Calculated properties

crystal	case	functional	remark	result
amorphous In-Ga-Zn-O (In:Ga:Zn = 4:2:3)	O atom (bonded to 2 In and 1 Zn; 3.22 Å from the defect) at interstitial H (charge -1; as H on metal; nearest metals In at 1.9 Å, In at 1.9 Å, Ga at 2.8 Å, Ga at 2.9 Å and In at 3.2 Å)	r2SCAN meta-GGA	not checked against measurements; a learned potential made the glass; usually not the lowest form at this charge; without the cell's charged background, about 0.2 eV higher per unit of positive charge; with the core hole its sign may differ	initial-state ΔBE(O 1s) vs. the O mean in the defect-free film -0.78 eV; change in the atom's initial-state O 1s binding energy on introducing the defect -0.12 eV
amorphous In-Ga-Zn oxide (In:Ga:Zn = 3:1:2)	O atom (bonded to 1 In and 3 Zn; 3.20 Å from the defect) at interstitial H (charge -1; as a hydroxyl; nearest metals Zn at 2.5 Å, Ga at 2.9 Å, In at 2.9 Å, Ga at 2.9 Å and In at 3.0 Å)	r2SCAN meta-GGA	not checked against measurements; a learned potential made the glass; it may ionize in a larger cell; metals trap two of the electrons, and in HSE06 such forms are almost never as stable as charge +1; without the cell's charged background, about 0.2 eV higher per unit of positive charge; with the core hole its sign may differ	initial-state ΔBE(O 1s) vs. the O mean in the defect-free film 0.02 eV; change in the atom's initial-state O 1s binding energy on introducing the defect 0.34 eV
amorphous InGaZnO4 (cooled at 270 K/ps)	O atom (bonded to 2 In and 2 Ga; 2.82 Å from the defect) at interstitial H (charge -1; as a hydroxyl; nearest metals In at 2.6 Å, In at 2.7 Å, Ga at 2.8 Å, In at 2.8 Å and In at 3.0 Å)	r2SCAN meta-GGA	not checked against measurements; a learned potential made the glass; metals trap two of the electrons, and in HSE06 such forms are almost never as stable as charge +1; includes a lasting rearrangement of the glass; without the cell's charged background, about 0.2 eV higher per unit of positive charge; with the core hole its sign may differ	initial-state ΔBE(O 1s) vs. the O mean in the defect-free film 0.18 eV; change in the atom's initial-state O 1s binding energy on introducing the defect 0.24 eV
amorphous Ga-Zn oxide (Ga:Zn = 1:5)	O atom (bonded to 1 Ga and 3 Zn; 3.42 Å from the defect) at an O vacancy holding one H (charge -1; as H on metal; the missing O was bonded to 4 Zn; nearest metals Zn at 1.4 Å, Zn at 1.6 Å, Zn at 1.8 Å, Zn at 2.2 Å and Zn at 3.6 Å)	r2SCAN meta-GGA	not checked against measurements; a learned potential made the glass; metals trap two of the electrons, and in HSE06 such forms are almost never as stable as charge +1; without the cell's charged background, about 0.2 eV higher per unit of positive charge; with the core hole its sign may differ	initial-state ΔBE(O 1s) vs. the O mean in the defect-free film 0.23 eV; change in the atom's initial-state O 1s binding energy on introducing the defect -0.24 eV
amorphous In-Ga-Zn oxide (In:Ga:Zn = 10:1:1)	O atom (bonded to 4 In; 2.63 Å from the defect) at interstitial H (charge -1; as H on metal; nearest metals In at 1.9 Å, In at 2.2 Å, In at 2.6 Å, In at 3.2 Å and In at 3.3 Å)	r2SCAN meta-GGA	not checked against measurements; a learned potential made the glass; usually not the lowest form at this charge; without the cell's charged background, about 0.2 eV higher per unit of positive charge; with the core hole its sign may differ	initial-state ΔBE(O 1s) vs. the O mean in the defect-free film -0.06 eV; change in the atom's initial-state O 1s binding energy on introducing the defect -0.04 eV
am-Ga$_{2}$O$_{3}$	O atom (bonded to 3 Ga; 2.26 Å from the defect) at an O vacancy (charge +2; the missing O was bonded to 4 Ga; nearest metals Ga at 1.9 Å, Ga at 2.1 Å, Ga at 2.4 Å, Ga at 2.6 Å and Ga at 3.1 Å)	r2SCAN meta-GGA	not checked against measurements; a learned potential made the glass; without the cell's charged background, about 0.2 eV higher per unit of positive charge; with the core hole its sign may differ	initial-state ΔBE(O 1s) vs. the O mean in the defect-free film 0.37 eV; change in the atom's initial-state O 1s binding energy on introducing the defect 0.69 eV
In-Zn-O in the amorphous phase (In:Zn at. ratio 5:1)	O atom (bonded to 3 In and 1 Zn; 2.78 Å from the defect) at an O vacancy holding one H (charge +1; as H on metal; the missing O was bonded to 3 In and 1 Zn; nearest metals In at 2.0 Å, Zn at 2.5 Å, In at 2.6 Å, In at 2.8 Å and In at 3.0 Å)	r2SCAN meta-GGA	not checked against measurements; a learned potential made the glass; without the cell's charged background, about 0.2 eV higher per unit of positive charge; with the core hole its sign may differ	initial-state ΔBE(O 1s) vs. the O mean in the defect-free film 0.80 eV; change in the atom's initial-state O 1s binding energy on introducing the defect 0.43 eV
amorphous In-Ga-Zn oxide (In:Ga:Zn = 1:2:1)	O atom (bonded to 1 In, 1 Ga and 1 Zn; 3.81 Å from the defect) at an O vacancy holding two H (charge 0; as two H on metals; the missing O was bonded to 1 In, 2 Ga and 1 Zn; nearest metals Ga at 1.8 Å, Ga at 2.1 Å, In at 2.1 Å, Zn at 2.6 Å and Zn at 3.6 Å)	r2SCAN meta-GGA	not checked against measurements; a learned potential made the glass; with the core hole its sign may differ	initial-state ΔBE(O 1s) vs. the O mean in the defect-free film -0.31 eV; change in the atom's initial-state O 1s binding energy on introducing the defect 0.14 eV
amorphous In-Ga-Zn-O (In:Ga:Zn = 4:1:1)	O atom (bonded to 3 In and 1 Ga; 2.49 Å from the defect) at interstitial H (charge -1; as H on metal; nearest metals Zn at 1.6 Å, In at 1.8 Å, In at 3.0 Å, Ga at 3.2 Å and In at 3.2 Å)	r2SCAN meta-GGA	not checked against measurements; a learned potential made the glass; usually not the lowest form at this charge; without the cell's charged background, about 0.2 eV higher per unit of positive charge; with the core hole its sign may differ	initial-state ΔBE(O 1s) vs. the O mean in the defect-free film -0.04 eV; change in the atom's initial-state O 1s binding energy on introducing the defect -0.10 eV
amorphous In-Ga-Zn-O (In:Ga:Zn = 3:1:1)	O atom (neighbours Ga at 1.93 Å (which has 5 O), Zn at 1.96 Å (4 O), Zn at 2.02 Å (4 O), In at 2.20 Å (4 O); 3.29 Å from the defect) at an O vacancy holding one H (charge -1; as H on metal; the missing O was bonded to 3 In; nearest metals In at 1.8 Å, In at 2.0 Å, In at 2.5 Å, Zn at 2.6 Å and In at 3.6 Å)	r2SCAN meta-GGA	not checked against measurements; a learned potential made the glass; metals trap two of the electrons, and in HSE06 such forms are almost never as stable as charge +1; without the cell's charged background, about 0.2 eV higher per unit of positive charge; with the core hole its sign may differ	initial-state ΔBE(O 1s) vs. the O mean in the defect-free film -0.49 eV; change in the atom's initial-state O 1s binding energy on introducing the defect -0.27 eV
amorphous In-Ga-Zn oxide (In:Ga:Zn = 1:1:4)	O atom (bonded to 1 Ga and 2 Zn; 2.03 Å from the defect) at an O vacancy (charge +2; the missing O was bonded to 1 Ga and 3 Zn; nearest metals Zn at 2.2 Å, Zn at 2.4 Å, Ga at 2.4 Å, Zn at 2.6 Å and Ga at 3.1 Å)	r2SCAN meta-GGA	not checked against measurements; a learned potential made the glass; without the cell's charged background, about 0.2 eV higher per unit of positive charge; with the core hole its sign may differ	initial-state ΔBE(O 1s) vs. the O mean in the defect-free film 0.09 eV; change in the atom's initial-state O 1s binding energy on introducing the defect 0.43 eV
amorphous In-Ga-Zn-O (In:Ga:Zn = 2:2:1)	O atom (neighbours Ga at 1.82 Å (which has 4 O), Zn at 2.04 Å (5 O), In at 2.20 Å (6 O)), defect-free, quenched sample 1	r2SCAN meta-GGA	not checked against measurements; a learned potential made the glass	initial-state ΔBE(O 1s) vs. the O mean in the defect-free film 0.28 eV
amorphous In-Ga-Zn oxide (In:Ga:Zn = 2:1:3)	O atom (bonded to 2 In, 1 Ga and 1 Zn; 3.41 Å from the defect) at an O vacancy (charge 0; the missing O was bonded to 2 In and 2 Zn; nearest metals Zn at 1.6 Å, In at 1.7 Å, In at 2.4 Å, Zn at 2.4 Å and Zn at 3.7 Å)	r2SCAN meta-GGA	not checked against measurements; a learned potential made the glass; with the core hole its sign may differ	initial-state ΔBE(O 1s) vs. the O mean in the defect-free film -0.17 eV; change in the atom's initial-state O 1s binding energy on introducing the defect -0.21 eV
amorphous In-Ga-Zn-O (In:Ga:Zn = 2:1:2)	O atom (bonded to 2 In, 1 Ga and 1 Zn; 3.40 Å from the defect) at interstitial H (charge -1; as a hydroxyl; nearest metals Ga at 2.3 Å, In at 2.4 Å, Zn at 2.7 Å, In at 2.7 Å and Zn at 2.8 Å)	r2SCAN meta-GGA	not checked against measurements; a learned potential made the glass; it may ionize in a larger cell; metals trap two of the electrons, and in HSE06 such forms are almost never as stable as charge +1; without the cell's charged background, about 0.2 eV higher per unit of positive charge; with the core hole its sign may differ	initial-state ΔBE(O 1s) vs. the O mean in the defect-free film 0.04 eV; change in the atom's initial-state O 1s binding energy on introducing the defect -0.05 eV
amorphous In-Ga-Zn oxide (In:Ga:Zn = 1:1:2)	O atom (neighbours Ga at 1.84 Å (which has 4 O), Zn at 2.01 Å (3 O), Zn at 2.10 Å (4 O), In at 2.21 Å (6 O); 3.74 Å from the defect) at an O vacancy (charge +2; the missing O was bonded to 3 In and 1 Zn; nearest metals In at 2.1 Å, In at 2.2 Å, Zn at 2.4 Å, In at 2.8 Å and Zn at 3.5 Å)	r2SCAN meta-GGA	not checked against measurements; a learned potential made the glass; includes a lasting rearrangement of the glass; without the cell's charged background, about 0.2 eV higher per unit of positive charge; with the core hole its sign may differ	initial-state ΔBE(O 1s) vs. the O mean in the defect-free film -0.03 eV; change in the atom's initial-state O 1s binding energy on introducing the defect -0.65 eV
In-Ga-O in the amorphous phase (In:Ga at. ratio 1:5)	O atom (bonded to 3 Ga; 3.04 Å from the defect) at an O vacancy holding two H (charge +2; as one H on metal and a hydroxyl; the missing O was bonded to 3 Ga; nearest metals Ga at 2.0 Å, Ga at 2.2 Å, Ga at 2.6 Å, Ga at 3.2 Å and Ga at 3.4 Å)	r2SCAN meta-GGA	not checked against measurements; a learned potential made the glass; without the cell's charged background, about 0.2 eV higher per unit of positive charge; with the core hole its sign may differ	initial-state ΔBE(O 1s) vs. the O mean in the defect-free film 0.21 eV; change in the atom's initial-state O 1s binding energy on introducing the defect 0.34 eV
amorphous In-Ga-Zn-O (In:Ga:Zn = 5:1:3)	O atom (bonded to 3 In and 1 Zn; 3.34 Å from the defect) at an O vacancy (charge 0; the missing O was bonded to 2 In and 1 Zn; nearest metals In at 1.4 Å, In at 2.1 Å, Zn at 2.2 Å, In at 3.2 Å and Zn at 3.3 Å)	r2SCAN meta-GGA	not checked against measurements; a learned potential made the glass; with the core hole its sign may differ	initial-state ΔBE(O 1s) vs. the O mean in the defect-free film -0.16 eV; change in the atom's initial-state O 1s binding energy on introducing the defect -0.02 eV
In-Ga-O in the amorphous phase (In:Ga at. ratio 2:1)	O atom (bonded to 2 In and 1 Ga; 2.63 Å from the defect) at interstitial H (charge -1; as H on metal; nearest metals Ga at 1.8 Å, In at 1.8 Å, In at 2.9 Å, Ga at 3.0 Å and Ga at 3.3 Å)	r2SCAN meta-GGA	not checked against measurements; a learned potential made the glass; usually not the lowest form at this charge; without the cell's charged background, about 0.2 eV higher per unit of positive charge; with the core hole its sign may differ	initial-state ΔBE(O 1s) vs. the O mean in the defect-free film -0.25 eV; change in the atom's initial-state O 1s binding energy on introducing the defect -0.26 eV
In-Ga-O in the amorphous phase (In:Ga at. ratio 1:2)	O atom (neighbours Ga at 1.82 Å (which has 4 O), In at 2.11 Å (6 O), In at 2.14 Å (6 O); 3.88 Å from the defect) at an O vacancy (charge 0; the missing O was bonded to 1 In and 2 Ga; nearest metals Ga at 1.6 Å, Ga at 1.8 Å, In at 2.2 Å, Ga at 3.2 Å and Ga at 3.5 Å)	r2SCAN meta-GGA	not checked against measurements; a learned potential made the glass; with the core hole its sign may differ	initial-state ΔBE(O 1s) vs. the O mean in the defect-free film -0.23 eV; change in the atom's initial-state O 1s binding energy on introducing the defect -0.64 eV
amorphous In-Ga-Zn-O (In:Ga:Zn = 3:2:1)	O atom (bonded to 1 In, 2 Ga and 1 Zn; 3.70 Å from the defect) at an O vacancy holding one H (charge -1; as H on metal; the missing O was bonded to 2 In and 1 Zn; nearest metals In at 2.0 Å, Zn at 2.3 Å, In at 2.5 Å, Ga at 2.8 Å and Ga at 3.4 Å)	r2SCAN meta-GGA	not checked against measurements; a learned potential made the glass; it may ionize in a larger cell; metals trap two of the electrons, and in HSE06 such forms are almost never as stable as charge +1; without the cell's charged background, about 0.2 eV higher per unit of positive charge; with the core hole its sign may differ	initial-state ΔBE(O 1s) vs. the O mean in the defect-free film 0.65 eV; change in the atom's initial-state O 1s binding energy on introducing the defect 0.12 eV
In-Zn-O in the amorphous phase (In:Zn at. ratio 1:3)	O atom (bonded to 1 In and 3 Zn; 1.91 Å from the defect) at interstitial H (charge -1; as a hydroxyl; nearest metals Zn at 2.4 Å, Zn at 2.5 Å, Zn at 2.6 Å, Zn at 2.6 Å and Zn at 2.7 Å)	r2SCAN meta-GGA	not checked against measurements; a learned potential made the glass; it may ionize in a larger cell; metals trap two of the electrons, and in HSE06 such forms are almost never as stable as charge +1; without the cell's charged background, about 0.2 eV higher per unit of positive charge; with the core hole its sign may differ	initial-state ΔBE(O 1s) vs. the O mean in the defect-free film 0.12 eV; change in the atom's initial-state O 1s binding energy on introducing the defect 0.00 eV
am-In$_{2}$O$_{3}$	O atom (neighbours In at 2.02 Å (which has 6 O), In at 2.04 Å (5 O), In at 2.18 Å (6 O); 3.59 Å from the defect) at interstitial H (charge -1; as H on metal; nearest metals In at 1.8 Å, In at 2.2 Å, In at 2.8 Å, In at 3.4 Å and In at 3.5 Å)	r2SCAN meta-GGA	not checked against measurements; a learned potential made the glass; usually not the lowest form at this charge; without the cell's charged background, about 0.2 eV higher per unit of positive charge; with the core hole its sign may differ	initial-state ΔBE(O 1s) vs. the O mean in the defect-free film -0.49 eV; change in the atom's initial-state O 1s binding energy on introducing the defect -0.29 eV
amorphous In-Ga-Zn-O (In:Ga:Zn = 5:1:6)	O atom (bonded to 2 In and 1 Zn; 2.82 Å from the defect) at an O vacancy holding two H (charge 0; as two H on metals; the missing O was bonded to 3 In; nearest metals In at 2.0 Å, In at 2.4 Å, In at 2.5 Å, In at 2.6 Å and In at 3.1 Å)	r2SCAN meta-GGA	not checked against measurements; a learned potential made the glass; includes a lasting rearrangement of the glass; with the core hole its sign may differ	initial-state ΔBE(O 1s) vs. the O mean in the defect-free film -0.23 eV; change in the atom's initial-state O 1s binding energy on introducing the defect -0.10 eV
In-Ga-O in the amorphous phase (In:Ga at. ratio 3:1)	O atom (neighbours Ga at 1.86 Å (which has 3 O), In at 2.13 Å (5 O), In at 2.21 Å (5 O); 1.88 Å from the defect) at an O vacancy holding one H (charge -1; as H on metal; the missing O was bonded to 3 In and 1 Ga; nearest metals Ga at 1.3 Å, In at 1.7 Å, In at 2.6 Å, In at 2.6 Å and In at 3.7 Å)	r2SCAN meta-GGA	not checked against measurements; a learned potential made the glass; metals trap two of the electrons, and in HSE06 such forms are almost never as stable as charge +1; without the cell's charged background, about 0.2 eV higher per unit of positive charge; with the core hole its sign may differ	initial-state ΔBE(O 1s) vs. the O mean in the defect-free film -0.27 eV; change in the atom's initial-state O 1s binding energy on introducing the defect -0.78 eV